Simulation summary

With r2SCAN+rVV10//rev-vdW-DF2, we obtain for the reaction CHCHCHCHCCHC* + O* → CHCCHCHCCHC* + OH* on Ru(10-11) (remark: the same calculation in rev-vdW-DF2 missed its lab check) an activation barrier from the separately adsorbed reactants of 1.48 eV.
With r2SCAN+rVV10//rev-vdW-DF2, we obtain for the step N₂H₄* + Cl* → NH₂NH* + HCl* on Mo(110) with a preadsorbed Cl coverage of 8.9 nm⁻² (supercell area of 1.12 nm²) (remark: the same calculation in rev-vdW-DF2 missed its lab check on clean surfaces' barriers; the layer rearranges into a higher form than its reference, and a lower one may exist; the barrier may be too high, as the path starts above the reactants' lowest state) an activation barrier from the separately adsorbed reactants of 0.85 eV and a reverse activation barrier from the separately adsorbed products of 0.62 eV.